Computed values

1. Si0.5Ge0.5(100)-(2 × 1) with singly H-capped dimer atoms and 6.5 × 10¹⁴ cm⁻² of added O, recoil ejection of SiHO2 from the surface, kick along the outward normal to the group SiHO2 as a whole with ligands that it shared with its neighbours, which has 1 Si-O, 1 O-Ge and 1 O-Si bonds to the surface and whose Si lies 1.21 Å below the highest atom, 1.22 nm² cell at 0 K, one trajectory after a recoil of 16.16 eV: r2SCAN molecular dynamics rise of the SiHO2 (at 85.15 fs) 3.50 Å, rise of the SiHO2 (at 104.65 fs) 4.04 Å